{"formula": "ordered CdSe₀.₅S₀.₅", "sg": "I4̄2d, No. 122", "xc": "HSE06", "calculated band gap E_g [eV]": 1.75}
{"formula": "Ca₅Ga₆O₁₄", "sg": "Cmc2₁, No. 36", "xc": "r²SCAN, at 300 K with vibrations", "mean atomic volume at T = 300 K (r²SCAN, lattice vibrations included) [Å³/atom]": 13.70}